DFT results

| compound | symmetry | system | method | remark | result |
|---|---|---|---|---|---|
| GaAlSe₃ | - | neutral gallium vacancy in a sheet, 30-atom cell | r2SCAN | - | height difference Δz between the highest and lowest atoms 8.960 Å; average displacement of first-nearest-neighbor atoms away from the defect site -0.047 Å; max. displacement of host atoms 2.171 Å |
| Fe | - | (0001) film, about 8 Å thick, with In for the outermost Fe | PBEsol | - | height difference Δz between the highest and lowest atoms 6.738 Å; nearest-neighbour distance from a substitution site to the rest of the slab 2.812 Å |
| Mn₂GeI₆ | - | neutral manganese on the germanium site in a sheet, 36-atom cell | r2SCAN | not the ground state | height difference Δz between the highest and lowest atoms 3.342 Å; average displacement of first-nearest-neighbor atoms away from the defect site -0.077 Å; max. displacement of host atoms 0.079 Å |
| Hf₃S₃Se₂Te | - | neutral sulfur vacancy in a sheet, 36-atom cell | r2SCAN | - | height difference Δz between the highest and lowest atoms 3.465 Å; average displacement of first-nearest-neighbor atoms away from the defect site 0.420 Å; max. displacement of host atoms 0.430 Å |
| CaMnCl₆ | - | neutral chlorine vacancy in a sheet, 32-atom cell | PBEsol | - | height difference Δz between the highest and lowest atoms 3.773 Å; average displacement of first-nearest-neighbor atoms away from the defect site 0.548 Å; max. displacement of host atoms 1.029 Å |
| ZnBi2F12 | - | O substituting for F (site 2 of 6) in a sheet, 2.78% O | HSE06 | - | height difference Δz between the highest and lowest atoms 7.616 Å; average nearest-neighbor distance at the 2-coordinate dopant site 2.103 Å; areal strain based on area per atom -0.034 % |
| WMo4S4Se6 | - | As substituting for S (site 4 of 4) in a sheet, 12.5% As | r2SCAN | - | height difference Δz between the highest and lowest atoms 3.486 Å; average nearest-neighbor distance at the 3-coordinate dopant site 2.554 Å; areal strain based on area per atom 0.650 % |
| ordered InTe₀.₅S₀.₅ | - | neutral indium vacancy (next to 1 In and 3 S) in a sheet, 36-atom cell | r2SCAN | - | height difference Δz between the highest and lowest atoms 5.655 Å; average displacement of first-nearest-neighbor atoms away from the defect site -0.691 Å; max. displacement of host atoms 1.719 Å |
| In2SeS | - | neutral Se vacancy in a sheet, 32-atom cell | r2SCAN | - | height difference Δz between the highest and lowest atoms 5.424 Å; average displacement of first-nearest-neighbor atoms away from the defect site -0.275 Å; max. displacement of host atoms 0.348 Å |
| Pt₃TeS₄Se | - | neutral tellurium on the selenium site in a sheet, 36-atom cell | HSE06 | - | height difference Δz between the highest and lowest atoms 2.784 Å; average displacement of first-nearest-neighbor atoms away from the defect site 0.009 Å; max. displacement of host atoms 0.049 Å |
| VTaCSe2 | - | Br substituting for Se (next to 3 Ta) in a sheet, 5.56% Br | r2SCAN | - | height difference Δz between the highest and lowest atoms 5.730 Å; average nearest-neighbor distance at the 3-coordinate dopant site 2.705 Å; areal strain based on area per atom 0.377 % |
| nickel diselenide | - | neutral selenium on the nickel site in a sheet, 36-atom cell | HSE06 | - | height difference Δz between the highest and lowest atoms 2.790 Å; average displacement of first-nearest-neighbor atoms away from the defect site 0.217 Å; max. displacement of host atoms 0.220 Å |
| AgP₂VS₆ | - | neutral sulfur vacancy (site 1 of 3) in a sheet, 20-atom cell | PBEsol | not the ground state | height difference Δz between the highest and lowest atoms 4.102 Å; max. displacement of host atoms 0.642 Å |
| ZrSnS4 | - | neutral Sn-on-Zr antisite in a sheet, 36-atom cell | HSE06 | - | height difference Δz between the highest and lowest atoms 3.063 Å; average displacement of first-nearest-neighbor atoms away from the defect site 0.000 Å; max. displacement of host atoms 0.088 Å |
| ordered W₀.₅Mo₀.₅S₂ | - | neutral sulfur on the molybdenum site in a sheet, 24-atom cell | HSE06 | - | height difference Δz between the highest and lowest atoms 3.151 Å; average displacement of first-nearest-neighbor atoms away from the defect site 0.046 Å; max. displacement of host atoms 0.091 Å |
| V₂Se₃ | - | neutral selenium vacancy (site 1 of 3) in a sheet, 30-atom cell | r2SCAN | - | height difference Δz between the highest and lowest atoms 4.420 Å; average displacement of first-nearest-neighbor atoms away from the defect site -0.028 Å; max. displacement of host atoms 0.157 Å |
| CeCoGeH | - | (100) slab, about 10 Å thick, with Sm for the outermost Ce | PBEsol | - | height difference Δz between the highest and lowest atoms 8.174 Å; nearest-neighbour distance from a substitution site to the rest of the slab 2.305 Å |
| ordered GeS₀.₂₅Se₀.₇₅ | - | tellurium on the selenium site (site 1 of 2) in a sheet, 16.7% Te | PBEsol | - | height difference Δz between the highest and lowest atoms 2.928 Å; average nearest-neighbor distance at the 5-coordinate dopant site 2.888 Å; areal strain based on area per atom 1.531 % |
| AgSeO₃ | - | neutral selenium vacancy in a sheet, 20-atom cell | PBEsol | - | height difference Δz between the highest and lowest atoms 5.045 Å; average displacement of first-nearest-neighbor atoms away from the defect site 0.105 Å; max. displacement of host atoms 0.949 Å |
| PdSeICl | P-1, No. 2 | nanosheet, 2 layers | r2SCAN+rVV10 | doubtful: the cells may differ in a second way, such as a distortion that only some of them made, so their differences needn't come from the stated change | height difference Δz between the highest and lowest atoms 15.78 Å; avg. interlayer spacing 8.824 Å |
| Zr3S2Se3Te | - | neutral Zr vacancy (next to 4 S and 2 Se) in a sheet, 27-atom cell | HSE06 | - | height difference Δz between the highest and lowest atoms 3.664 Å; average displacement of first-nearest-neighbor atoms away from the defect site 0.350 Å; max. displacement of host atoms 1.214 Å |
| In6Ga2TeSe7 | - | neutral In vacancy (site 3 of 6) in a sheet, 32-atom cell | r2SCAN | - | height difference Δz between the highest and lowest atoms 5.545 Å; average displacement of first-nearest-neighbor atoms away from the defect site -0.654 Å; max. displacement of host atoms 1.164 Å |
| CoC₄N₂H₄Cl₂ | Cmmm, No. 65 | nanosheet, 3 layers | r2SCAN+rVV10 | - | height difference Δz between the highest and lowest atoms 16.18 Å; avg. interlayer spacing 6.024 Å |
| TiSn₃S₂Se₆ | - | tellurium on the sulfur site (next to 2 Sn and 1 Ti) in a sheet, 25% Te | HSE06 | - | height difference Δz between the highest and lowest atoms 3.430 Å; average nearest-neighbor distance at the 3-coordinate dopant site 2.843 Å; areal strain based on area per atom 1.658 % |